rev-vdW-DF2 predicts that the surface step BH3* + F* → BH2* + HF* on an Mo(110) slab carrying 10.7 preadsorbed F atoms per nm² (periodic surface cell of 1.12 square nanometres) (remark: the layer has a lower arrangement that the search missed; the layer rearranges into a higher form than its reference, and a lower one may exist) has a transition-state B–H bond length for the bond being broken of 1.74 Å, a r(H···F) of the newly forming bond in the transition structure of 1.19 Å, a magnitude of the TS imaginary frequency with the slab atoms held fixed of 1025 1/cm, a net QTAIM charge on the adsorbate in the transition state of -0.93 e and a ZPVE correction to the forward barrier height of -0.12 eV.